[RPBE//rev-vdW-DF2] scission of surface-bound SiCl(CH3)2 into surface-bound SiClCH3 and CH3 on Co(0001) (remark: not checked against measurements): reaction energy (each species adsorbed separately) = 0.19 eV
[RPBE-D3//r2SCAN+rVV10] HF adsorbed on hydroxylated monoclinic ZrO₂(001) with 7.5 × 10¹⁴ bridging OH per cm², coverage 0.93 per nm², reacted: split into F (on Zr) and H (on O), 1 F-H bond opened (remark: not checked against measurements; other products may be lower): reactive adsorption energy from the gas (negative if exothermic) = -1.17 eV
[ωB97M-V//r2SCAN+rVV10] GaAs(110), with one OH on each top Ga and one H on each top As, etch step *Ga + *AsH2 + HCl(g) → *Ga-Cl + AsH3(g) (HCl turning AsH2 into AsH3; once the site has reacted with 1 HCl), 1.35 nm² supercell (remark: not checked against measurements; other bonds change too; the surface is metastable, as it has a lower form): adsorption energy before reaction (negative if bound) = -0.44 eV, reaction energy (from the separated reactants to the separated products, at the best site found) = -0.40 eV
[CCSD(T)//ωB97X-D3(BJ)] dissociative electron attachment to gas-phase W(OH)₂ forming OH⁻ and W(OH) (remark: not checked against measurements; a ground state's spin is unsure): thermochemical threshold energy at 0 K = 3.57 eV
[optB88-vdW//r2SCAN+rVV10] amorphous SiO₂ with 4.1 OH/nm², reaction Hthd → thd* + H* (by O-H scission, opening one of the surface's Si-O bonds; Hthd = 2,2,6,6-tetramethyl-3,5-heptanedione (enol)), surface cell area 1.45 nm² (remark: r2SCAN+rVV10 missed its lab check on barriers; one patch of a glass that a learned potential made; the slab has a lower form): activation barrier (from the adsorbed state) = 1.41 eV, transition-state energy (relative to the separated reactants) = -0.12 eV
[vdW-DF2] adsorbed HF on clean TiN(100), coverage 0.86 per nm², reacted: split into F (on Ti) and H (on Ti), 1 F-H bond opened (remark: the same calculation in r2SCAN+rVV10 missed its lab check): reactive adsorption energy from the gas (negative if exothermic) = -1.84 eV
[PBE0-D3(BJ)//ωB97X-D3(BJ)] gas-phase ion-pair formation e⁻ + V(O)Me → VO⁺ + CH3⁻ + e⁻ (remark: not checked against measurements): thermochemical threshold energy at 0 K = 9.71 eV
[r2SCAN+rVV10] amorphous HfO2 with 6.7 OH per nm², reaction O-H* + BuCCH → O-(BuCCH·H)* (BuCCH = 1-hexyne), 1.19 nm² cell (remark: not checked against measurements; one patch of a glass that a learned potential made): reaction energy (from the separated reactants to the adsorbed products, with the surface annealed) = -2.13 eV
[ωB97M-V without VV10//ωB97X-D3(BJ)] gaseous Zn(OSiMe3), name: (trimethylsiloxo)zinc: dipole moment = 1.75 D
[r²SCAN] InAs (F4̄3m), three-layer twin on (111), both faces combined, in a supercell with a 53 Å repeat (remark: not checked against measurements; a shift away from the gap comes only from the repetition): calculated band gap narrowing = -0.004 eV, valence band edge relative to the perfect crystal's = 0.007 eV, conduction band edge relative to the perfect crystal's = 0.012 eV
[r2SCAN+rVV10 with PBEsol's Born charges and ε∞] anatase TiO₂ co-doped with 1 La and 1 Ta on Ti sites per 16 formula units, stress-free C2 cell, most stable atomic arrangement found, axes from the ideal anatase lattice (a ≤ b), evaluated for a single domain at 0 K with strain clamped (remark: this method missed its lab check; the cell is polar, so this may be a frozen ferroelectric's response): lowest principal static permittivity = 21.9, middle principal static permittivity = 40.0, highest principal static permittivity = 41.7
[r²SCAN] undoped tetragonal HfO₂ (P42/nmc) with charge-uncompensated vacancies on 3.12% of O sites, clamping: polar-phase (111) plane at -2% biaxial strain, orientation: lowest in energy for this phase, cell: Hf₃₂O₆₂ (remark: the same calculation in r2SCAN+rVV10 missed its lab check; the tetragonal cell is distorted, and is tetragonal only on average): mean static permittivity (at fixed strain) = 22.8, static permittivity normal to the film (at fixed strain, with its fourfold axis at about 55° to the film's normal) = 18.4, lowest principal static permittivity (at fixed strain) = 15.9, middle principal static permittivity (at fixed strain) = 21.3, highest principal static permittivity (at fixed strain) = 31.1
[rev-vdW-DF2] Ru/Ru(101̄1), supercell area of 0.93 nm² (remark: not checked against measurements): mean formation energy per adsorbate (1.1 per nm², against Ru(s)) = 0.82 eV, mean formation energy per adsorbate (15.1 per nm², against Ru(s)) = -0.02 eV
[ωB97X-D3(BJ)] gaseous TiCpBr⁺, doublet, cation of: bromo(cyclopentadienyl)titanium: zero-point energy = 2.329 eV
[r²SCAN] self-trapped holes (a peroxide at charge +2) in amorphous In-Ga-Zn oxide (In:Ga:Zn = 2:1:3), on atoms within a few Å of an O site at the top of the valence band, originally bonded to Zn at 1.93 Å, Zn at 1.95 Å, Zn at 2.00 Å, In at 2.52 Å (remark: a learned potential made the glass; not checked against measurements, and a related check on crystals missed; one site in one model; the holes would rather be in the valence band): transition level below conduction band (+2/0) = 1.25 eV, transition level above valence band (+2/0) = -0.21 eV
[ωB97M-V/SMD//B3LYP-D4] first transition state in the aqueous cleavage of the Ga-O bond of Ga(OH)2(H2O)-OZn(OH)(H2O)2 (a cluster model of an oxide of In, Ga, Zn or Sn, such as IGZO or ITO) by HF, 3 further explicit waters, etchant at 1 mol/L, a path on which the metal first binds the new group; at this point: Ga-F forms: Ga-O Wiberg bond order (bond to the leaving group) = 0.52, intrinsic atomic orbital charge on the central Ga = 1.31 e, intrinsic atomic orbital charge on the leaving O = -0.97 e, Ga-F Wiberg bond order (forming bond) = 0.16
[r2SCAN-D4//ωB97X-D3(BJ)] gaseous GaMe2(NEt2), name: (diethylamido)dimethylgallium (remark: this method's mean absolute error is over its lab check's limit): vertical ionization energy = 7.50 eV
[r2SCAN+rVV10] amorphous SiBCN with 8% H (modelled as Si28B24N54C8H10), one triplet O2 molecule, at one cell's bottleneck, in a ring of 5 Si, 4 B, 1 C and 8 N atoms, centred 1.67 Å from the nearest atom of the undisturbed glass, closest contact O to H 1.85 Å (remark: not checked against measurements; the glass is a bond-switching model; the search can miss sites where the gas takes an electron or reacts; for the intact gas, which may also react with the glass; another electronic state may be lower): barrier to permeation (highest point of the easiest path through the glass, relative to the free gas) = 0.31 eV, barrier to diffusion (highest point of the easiest path through the glass, relative to the lowest site) = 0.69 eV, zero-point correction to the barrier to permeation = 0.03 eV
[RPBE] Sn segregated at the Σ7 (321)[1̄11] symmetric tilt grain boundary in fcc Au, 1 solute atom per 0.95 nm² (remark: the same calculation in r2SCAN missed its lab check): segregation energy from a substitutional site in bulk Au (negative if bound) (most stable site) = -0.39 eV
[ωB97X-D3(BJ)] gaseous H3PO4⁺, doublet, cation of: phosphoric acid: shortest P-O bond length = 1.536 Å, longest P-O bond length = 1.576 Å, O-H bond length = 0.972 Å
[r2SCAN+rVV10] perovskite polymorph of LaAlO₃, pseudomorphic (001) layer, biaxial strain ε_∥ = +1%, Imma (remark: not checked against measurements): mean bond length of La = 2.654 Å, shortest bond of La = 2.497 Å, effective coordination number of La = 11.2, largest displacement of La from its ideal site = 0.00 Å, mean bond length of Al = 1.904 Å, shortest bond of Al = 1.886 Å
[rev-vdW-DF2] one K atom on free-standing monolayer 1H-TaS2 with one S vacancy in the upper face (remark: the same calculation in r2SCAN+rVV10 missed its lab check): energy relative to the free atom (at the transition state for passing through) = 3.52 eV, energy relative to bulk K (at the transition state for passing through) = 4.35 eV, energy relative to an adatom on the pristine sheet (at the transition state for passing through) = 6.92 eV
[ωB97M-V//ωB97X-D3(BJ)] gas-phase dissociation Si(OH)(OEt)⁺ → Si(OEt) + OH⁺ (remark: not checked against measurements): dissociation energy at 0 K = 9.66 eV
[r²SCAN] amorphous InGaZnO4 (cooled at 3 K/ps), Ga atom (bonded to 4 O; 3.49 Å from the defect) at an O vacancy (charge +2; the missing O was bonded to 3 In; nearest metals In at 2.2 Å, In at 2.3 Å, In at 2.4 Å, Zn at 2.8 Å and Ga at 3.4 Å) (remark: such values missed their lab check; a learned potential made the glass; includes a lasting rearrangement of the glass; the sign means little, as η is near 1): quadrupole coupling C_Q of ⁷¹Ga = 10.9 MHz, field-gradient asymmetry η = 0.97